Calculated properties

[transition-state theory on ωB97M-V//r2SCAN+rVV10] a-SiO₂ with an OH site density of 4.1 sites/nm², reaction Ru(PhEt)(Et-chd) → Ru(PhEt)* + Et-chd (Ru(PhEt)(Et-chd) = (1-ethyl-1,4-cyclohexadiene)(ethylbenzene)ruthenium) at a full inhibitor layer of (dimethylamino)trimethylsilane (bound by SiMe3(NMe2) + H* → SiC3H9* + C2H7N; 2.8 per nm²), 10 Pa gas pressure, 1.45 nm² cell (remark: not checked against measurements; a higher saddle may lie on the way; crowded by its periodic images; from a constrained structure, not a true saddle; one patch of a glass that a learned potential made; the constraint may raise the top; the slab has a lower form; the top is only rough; with estimated vibrations): activation energy of the reaction from the adsorbed state, from the local Arrhenius slope at 250 °C = 3.68 eV, log10 of the first-order rate constant for reaction of the adsorbed species, in s⁻¹, at 250 °C = -22.4
[transition-state theory on rev-vdW-DF2//r2SCAN+rVV10] amorphous Si3N4 with 4.3 NH2 and 4.3 NH per nm², reaction N-H* + Hf(NEtMe)4 → N-Hf(NEtMe)3* + HNEtMe (Hf(NEtMe)4 = tetrakis(ethylmethylamido)hafnium), 2.33 nm² cell, gas at 10 Pa (remark: this method missed its lab check on sticking probabilities; its edge-sharing tetrahedra may be unusually reactive; one patch of a glass that a learned potential made; the slab has a lower form): activation energy of the reaction from the adsorbed state, from the local Arrhenius slope at 250 °C = 0.32 eV, log10 of the first-order rate constant for reaction of the adsorbed species, in s⁻¹, at 250 °C = 9.4, log10 of the backward rate constant (s⁻¹) at 250 °C = 9.7, log10 of the reactive sticking probability at 250 °C = -3.5